First-principles data

Calculations on the gas-phase dissociative ionization e⁻ + RuI(CO) → RuI + CO⁺ + 2 e⁻ with B2GP-PLYP-D3(BJ)//ωB97X-D3(BJ) (remark: not checked against measurements; a ground state's spin is unsure) yield a thermochemical threshold energy at 0 K of 15.97 eV. Calculations on electron-impact dissociative attachment of PbOCl gas forming PbCl and O⁻ with r2SCAN-D4//ωB97X-D3(BJ) (remark: not checked against measurements) yield a thermochemical threshold energy at 0 K of 1.36 eV. With CCSD(T)//ωB97X-D3(BJ), we obtain for OH⁻ formation from Si(OH)4 by gas-phase DEA with loss of neutral Si(OH)3 (remark: not checked against measurements) a thermochemical threshold energy at 0 K of 4.14 eV. With ωB97M-V//ωB97X-D3(BJ), we obtain for the dipolar dissociation (DD) channel e⁻ + IF6 → F⁻ + [IF5]⁺ + e⁻ (gas phase) (remark: not checked against measurements) a thermochemical threshold energy at 0 K of 10.32 eV. With r2SCAN-D4//ωB97X-D3(BJ), we obtain for the gas-phase ion-pair formation e⁻ + Mo(CO) → Mo⁻ + CO⁺ + e⁻ (remark: not checked against measurements) a thermochemical threshold energy at 0 K of 14.15 eV. With PBE0-D3(BJ)//ωB97X-D3(BJ), we obtain for the gas-phase ion-pair formation e⁻ + Pt(CO)2(NH3) → Pt(CO)(NH3)⁻ + CO⁺ + e⁻ (remark: not checked against measurements) a thermochemical threshold energy at 0 K of 14.27 eV. With ωB97M-V//ωB97X-D3(BJ), we obtain for AlCl3⁻ formation by DEA to AlCl3(py) with loss of pyridine in the gas phase (py: pyridine) (remark: not checked against measurements) a thermochemical threshold energy at 0 K of 0.50 eV. With CCSD(T)//ωB97X-D3(BJ), we obtain for the gas-phase dissociative electron attachment e⁻ + SnMe3(SiH3) → SnMe2(SiH3) + CH3⁻ (remark: not checked against measurements) a thermochemical threshold energy at 0 K of 2.87 eV. With r2SCAN-D4//ωB97X-D3(BJ), we obtain for the gas-phase ion-pair formation e⁻ + RhMe → Rh⁺ + CH3⁻ + e⁻ (remark: not checked against measurements; a ground state's spin is unsure; an atom's spin-orbit lowering may be too small) a thermochemical threshold energy at 0 K of 10.15 eV. Calculations on the gas-phase dissociative electron attachment e⁻ + SH(NEt2) → S(NEt2)⁻ + H with r2SCAN-D4//ωB97X-D3(BJ) (remark: not checked against measurements) yield a thermochemical threshold energy at 0 K of 1.61 eV. Calculations on electron-impact dissociative attachment of InH2Br gas forming InH2 and Br⁻ with ωB97M-V//ωB97X-D3(BJ) (remark: not checked against measurements) yield a thermochemical threshold energy at 0 K of 0.39 eV. With CCSD(T)//ωB97X-D3(BJ), we obtain for the capture of a free electron by vapor-phase CF3CH2CH3 with dissociation to CF3CH2⁻ + CH3 (parent molecule: 1,1,1-trifluoropropane) (remark: not checked against measurements) a thermochemical threshold energy at 0 K of 2.55 eV. Calculations on the gas-phase ion-pair formation e⁻ + Se(vinyl) → Se⁻ + C2H3⁺ + e⁻ with r2SCAN-D4//ωB97X-D3(BJ) (remark: not checked against measurements) yield a thermochemical threshold energy at 0 K of 9.91 eV. With PBE0-D3(BJ)//ωB97X-D3(BJ), we obtain for the gas-phase dissociative ionization e⁻ + Hdmae → (CH3)2NCH2CH2⁺ (rearranged) + OH + 2 e⁻ (parent molecule: 2-dimethylaminoethanol) a thermochemical threshold energy at 0 K of 8.67 eV. With ωB97M-V//ωB97X-D3(BJ), we obtain for the gas-phase ion-pair formation e⁻ + Rh(allyl)(CO)3 → Rh(CO)3⁻ + allyl⁺ + e⁻ (remark: not checked against measurements) a thermochemical threshold energy at 0 K of 8.16 eV. Calculations on the gas-phase dissociative ionization e⁻ + RuCp(allyl)(CO) → Ru(allyl)(CO) + Cp⁺ + 2 e⁻ with PBE0-D3(BJ)//ωB97X-D3(BJ) (remark: not checked against measurements) yield a thermochemical threshold energy at 0 K of 12.44 eV.